Calculated properties

The reaction Al(acac)2* + F* + Sn(acac)2(g) → Al(acac)3* + SnF(acac)(g) at a top Al atom (originally bonded to 5 F) on a-AlF3 (1.39 nm² cell) was studied in RPBE//r²SCAN+rVV10 (remark: not checked against measurements; a state may be metastable; crowded by its periodic images; one site of one small amorphous model), where its energy of reaction for ligand uptake equals 1.11 eV.
The reaction Fe(PMe3)* + PMe3(g) → Fe(PMe3)2* at a top Fe atom (originally bonded to 5 Cl) on FeCl2(10-14) (1.50 nm² cell) was studied in rev-vdW-DF2//r²SCAN+rVV10 (remark: not checked against measurements; its electronic state is in doubt), where its energy of reaction for ligand uptake equals -0.67 eV.
The reaction Zr(acac)* + F* + Sn(acac)2(g) → Zr(acac)2* + SnF(acac)(g) at a top Zr atom (originally bonded to 6 F) on a-ZrF4 (1.39 nm² cell) was studied in RPBE//r²SCAN+rVV10 (remark: not checked against measurements; a state may be metastable; crowded by its periodic images; one site of one small amorphous model), where its energy of reaction for ligand uptake equals 0.49 eV.
The reaction Hf(SCH3)* + Cl* + CH3SH(g) → Hf(SCH3)2* + HCl(g) at a top Hf atom (originally bonded to 4 O and 3 Cl) on Cl-covered monoclinic HfO2(-111), 9.2 Cl atoms/nm² (1.31 nm² cell) was studied in rev-vdW-DF2//r²SCAN+rVV10 (remark: not checked against measurements; includes the strain of a crowded layer; may include a rearrangement of the surface), where its energy of reaction for ligand uptake equals 0.29 eV.
Within r²SCAN+rVV10, the reaction Hf(OCH3)3* + F* + Si(CH3)3(OCH3)(g) → Hf(OCH3)4* + SiF(CH3)3(g) at a top Hf atom (originally bonded to already come out onto the surface, 6.3 Å from its site, and has 6 F) on fluorinated monoclinic HfO2(-111), with 18.3 F per nm² (in a rebuilt form of the surface, 1.31 nm² cell) (remark: not checked against measurements; includes a rearrangement of the surface; the surface has many rebuilt forms, and lower ones may exist; the surface is metastable, as it has a lower form) is found to have an energy of reaction for ligand uptake of -0.33 eV.
The reaction Ti* + Hacac(g) → Ti(acac)* + H* (on O) at a top Ti atom (originally bonded to 5 O) on bare rutile TiO2(110) (1.15 nm² cell) was studied in r²SCAN+rVV10 (remark: not checked against measurements; sensitive to the slab's thickness), where its energy of reaction for ligand uptake equals -2.27 eV.
Within rev-vdW-DF2//r²SCAN+rVV10, the reaction La* + F* + Hhfac(g) → La(hfac)* + HF(g) at a top La atom (originally bonded to 9 F) on LaF3 (0001) surface (1.33 nm² cell) (remark: not checked against measurements) is found to have an energy of reaction for ligand uptake of -0.19 eV.
The reaction AlCl* + F* + HCl(g) → AlCl2* + HF(g) at a top Al atom (originally bonded to 3 O and 3 F) on fluorinated α-Al2O3(0001), θ(F) = 15.3 nm⁻² (1.37 nm² cell) was studied in r²SCAN+rVV10 (remark: not checked against measurements; a state may be metastable), where its energy of reaction for ligand uptake equals 1.34 eV.
The reaction Mg* + F* + HNMe2(g) → Mg(NMe2)* + HF(g) at a top Mg atom (originally bonded to 5 F) on MgF2(110) (1.58 nm² cell) was studied in r²SCAN+rVV10 (remark: not checked against measurements), where its energy of reaction for ligand uptake equals 2.50 eV.
The reaction Sc* + TMEDA(g) → Sc(TMEDA)* (TMEDA = tetramethylethylenediamine) at a top Sc atom (originally bonded to 5 F) on ScF3(100) at its fivefold site (1.62 nm² cell) was studied in RPBE//r²SCAN+rVV10 (remark: not checked against measurements), where its energy of reaction for ligand uptake equals 0.00 eV.
The reaction Zn* + F* + CH4(g) → Zn(CH3)* + HF(g) at a top Zn atom (originally bonded to 5 F) on ZnF2 (110) surface (1.65 nm² cell) was studied in ωB97M-V//r²SCAN+rVV10 (remark: not checked against measurements), where its energy of reaction for ligand uptake equals 2.11 eV.
Within r²SCAN+rVV10, the reaction Zr(hfac)* + F* + Hhfac(g) → Zr(hfac)2* + HF(g) at a top Zr atom (originally bonded to 6 F) on β-ZrF4(100) (1.54 nm² cell) (remark: not checked against measurements; crowded by its periodic images) is found to have an energy of reaction for ligand uptake of 0.16 eV.
Within RPBE//r²SCAN+rVV10, the reaction SnH2* + F* + SiH4(g) → SnH3* + SiH3F(g) at a top Sn atom (originally bonded to 5 O and 1 F) on fluorinated rutile SnO2(110) surface with F coverage of 9.3 nm⁻² (1.29 nm² cell) (remark: not checked against measurements; a state may be metastable; sensitive to the slab's thickness) is found to have an energy of reaction for ligand uptake of -0.16 eV.
Within r²SCAN+rVV10, the reaction Zr* + F* + HCl(g) → ZrCl* + HF(g) at a top Zr atom (originally bonded to already come out onto the surface, 6.4 Å from its site, and has 6 F) on fluorinated (-111) facet of m-ZrO2 carrying 18.0 F per square nanometre (in a rebuilt form of the surface, 1.33 nm² cell) (remark: not checked against measurements; the surface has many rebuilt forms, and lower ones may exist; the surface is metastable, as it has a lower form) is found to have an energy of reaction for ligand uptake of 0.23 eV.
Within rev-vdW-DF2//r²SCAN+rVV10, the reaction Ga* + Hacnac(g) → Ga(acnac)* + H* (on O) (acnac = 4-iminopent-2-en-2-olate) at a top Ga atom (originally bonded to 3 O) on clean β-Ga2O3(010) surface (1.37 nm² cell) (remark: not checked against measurements; the surface is metastable, as it has a lower form) is found to have an energy of reaction for ligand uptake of -2.83 eV.
The reaction InI* + F* + HI(g) → InI2* + HF(g) at a top In atom (originally bonded to 3 O and 3 F) on fluorinated bixbyite In2O3(111) with 3.4 F/nm² (1.78 nm² cell) was studied in RPBE//r²SCAN+rVV10 (remark: not checked against measurements; a state may be metastable), where its energy of reaction for ligand uptake equals -0.08 eV.
The reaction Ni(CH3)* + F* + Al(CH3)3(g) → Ni(CH3)2* + AlF(CH3)2(g) at a top Ni atom (originally bonded to 5 F) on NiF2(110) (1.20 nm² cell) was studied in RPBE//r²SCAN+rVV10 (remark: not checked against measurements; includes a rearrangement of the surface), where its energy of reaction for ligand uptake equals -0.54 eV.
Within ωB97M-V//r²SCAN+rVV10, the reaction In* + PMe3(g) → In(PMe3)* at a top In atom (originally bonded to 6 F) on InF3 (01-12) surface (1.17 nm² cell) (remark: not checked against measurements) is found to have an energy of reaction for ligand uptake of -1.52 eV.
Within HSE06-D3(BJ)//r²SCAN+rVV10, the reaction MgCl2* + PMe3(g) → MgCl2(PMe3)* at a top Mg atom (originally bonded to 5 O) on clean MgO(100) (1.41 nm² cell) (remark: not checked against measurements; a state may be metastable) is found to have an energy of reaction for ligand uptake of -1.10 eV.
The reaction Ni* + PMe3(g) → Ni(PMe3)* at a top Ni atom (originally bonded to 5 Cl) on NiCl2 (10-14) surface (1.44 nm² cell) was studied in rev-vdW-DF2//r²SCAN+rVV10 (remark: not checked against measurements; its electronic state is in doubt), where its energy of reaction for ligand uptake equals -1.59 eV.
The reaction Y* + F* + Si(CH3)3(OCH3)(g) → Y(OCH3)* + SiF(CH3)3(g) at a top Y atom (originally bonded to 8 F) on YF3(010) (1.66 nm² cell) was studied in HSE06-D3(BJ)//r²SCAN+rVV10 (remark: not checked against measurements), where its energy of reaction for ligand uptake equals -0.04 eV.
The reaction HfBr2* + F* + HBr(g) → HfBr3* + HF(g) at a top Hf atom (originally bonded to 6 F) on a-HfF4 (1.39 nm² cell) was studied in RPBE//r²SCAN+rVV10 (remark: not checked against measurements; a state may be metastable; one site of one small amorphous model), where its energy of reaction for ligand uptake equals 0.63 eV.
The reaction Si* + F* + HNMe2(g) → Si(NMe2)* + HF(g) at a top Si atom (originally bonded to 3 N and 1 F) on β-Si3N4(0001) facet functionalized with F at 6.0/nm² and NH at 6.0/nm² (1.50 nm² cell) was studied in RPBE//r²SCAN+rVV10 (remark: not checked against measurements), where its energy of reaction for ligand uptake equals 1.52 eV.
The reaction Ba* + F* + CH4(g) → Ba(CH3)* + HF(g) at a top Ba atom (originally bonded to 7 F) on BaF2(111) (1.48 nm² cell) was studied in rev-vdW-DF2//r²SCAN+rVV10 (remark: not checked against measurements), where its energy of reaction for ligand uptake equals 3.13 eV.